formula  symmetry  case  functional  remark  ²⁷Al Fermi contact coupling A_iso [MHz]  ²⁷Al anisotropic hyperfine constant b (A∥ = a + 2b) [MHz]
wurtzite AlN  P63mc  Sb on N's site, charge +3, spin 3/2, about C3v symmetry, nucleus: Al with 4 N at 1.84 to 1.96 Å and 1 Al at 2.55 Å, 4.62 Å from the atom with the most spin, mean of 3 alike  HSE06  the ground state is unsure; the isotropic part lacks core polarization  3.50  0.98
sapphire (Al2O3)  -  cobalt on the aluminum site (Co_Al), charge -2, spin 1, about C3 symmetry, nucleus: Al with 6 O at 1.80 to 2.08 Å, 2.72 Å from the atom with the most spin, mean of 3 alike  DD-PBE0 on HSE06 geometries  the isotropic part lacks core polarization  -0.92  0.93